α-cristobalite SiO2(101) with 4.9 Q3 silanols (single Si-OH) per nm², reaction O-H* + Hf(NEt2)4 → O-Hf(NEt2)3* + HNEt2 (first ligand exchange), 1.63 nm² supercell by HSE06-D3(BJ)//r2SCAN+rVV10 (remark: not checked against measurements; includes a rearrangement after desorption; other bonds change too) -> desorption energy of the gaseous product -0.55 eV
Si(100)-(2×1) passivated with one Cl per dimer atom (two per dimer), etch step (*Ge)SiCl3 + *Ge-Cl → *Ge-*Ge + SiCl4(g) (SiCl4 leaving, with a neighbour's Cl; once the site has reacted with 2 Cl2; Ge in place of three of the site's Si neighbours), 1.18 nm² supercell by RPBE//r2SCAN+rVV10 (remark: r2SCAN+rVV10 missed its lab check on desorption; a better way to the gas may need less; includes the strain of a crowded layer; other bonds change too) -> desorption energy of the gaseous product -0.59 eV
Si(001)-(2×1):H surface, apart from the reacting sites, reaction BH2* + H* → BH* + H2(g) (elimination from an adsorbed fragment; the group's H leaves with the other site's H) at the two atoms of one dimer (Ge-BH2 and Ge-H), 2.36 nm² supercell by ωB97M-V//r2SCAN+rVV10 with a CCSD(T) cluster correction (remark: not checked against measurements; other bonds change too; the surface rearranged as it relaxed) -> desorption energy of the gaseous product 0.03 eV
hydroxylated (-111) surface of monoclinic HfO2, bearing 2.3 terminal and 2.3 bridging OH groups per square nanometre, reaction O-H* + Ti(OiPr)4 → O-Ti(OiPr)3* + iPrOH (first ligand exchange), 1.31 nm² supercell by rev-vdW-DF2//r2SCAN+rVV10 (remark: not checked against measurements; includes a rearrangement after desorption) -> desorption energy of the gaseous product -0.41 eV
amorphous Si3N4 with 4.3 NH2 and 4.3 NH per nm², etch step (*N)3Si(NH2) + HF(g) + H2O(g) → (*N)2SiF(NH2) + *NH + H2O(g) (HF breaking the Si-N back bond, with H2O as the proton's relay), at the Si that starts bonded to N at 1.73, N at 1.73, N at 1.79 and N at 1.79 Å, whose 1.79 Å bond breaks, 1.16 nm² cell by r2SCAN+rVV10 (remark: not checked against measurements; a better way to the gas may need less; its edge-sharing tetrahedra may be unusually reactive; one patch of a glass that a learned potential made; one site of one small amorphous model; the surface is metastable, as it has a lower form) -> desorption energy of the gaseous product 0.57 eV
OH-covered a-InGaZnO4 with 6.9 OH nm⁻², reaction O-H* + Ta(NtBu)(NEt2)3 → O-Ta(NtBu)(NEt2)2* + HNEt2 (first ligand exchange), 1.16 nm² supercell by HSE06-D3(BJ)//r2SCAN+rVV10 (remark: not checked against measurements; includes a rearrangement after desorption; one patch of a glass that a learned potential made) -> desorption energy of the gaseous product -0.19 eV
Mo(110) whose terrace holds 5.4 Cl atoms per nm², etch step *MoO2Cl + *Cl → MoO2Cl2(g) (the Mo is an adatom, and takes Cl from the terrace), 1.12 nm² supercell by r2SCAN+rVV10 (remark: not checked against measurements) -> desorption energy of the gaseous product 5.00 eV
Ru(0001) whose terrace holds 4.0 Cl atoms per nm², etch step *RuO3 + *Cl → RuO3Cl(g) (the Ru is an adatom, and takes Cl from the terrace), 1.01 nm² supercell by r2SCAN+rVV10 (remark: not checked against measurements; a structure isn't fully relaxed; the open-shell product is less sure) -> desorption energy of the gaseous product (from its lowest adsorbed form found) 5.93 eV
W(110) whose terrace holds 0.9 I atoms per nm², etch step *WI3 + *I → WI4(g) (the W is an adatom, and takes I from the terrace), 1.13 nm² supercell by r2SCAN+rVV10 (remark: not checked against measurements; the open-shell product is less sure) -> desorption energy of the gaseous product (from its lowest adsorbed form found) 7.66 eV
bare α-Al2O3(0001), etch step *OH + *OH → *O + H2O(g) (H2O forming from OH and a neighbouring OH; once the site has reacted with 2 HF), 1.37 nm² cell by r2SCAN+rVV10 (remark: not checked against measurements; a better way to the gas may need less) -> desorption energy of the gaseous product 1.40 eV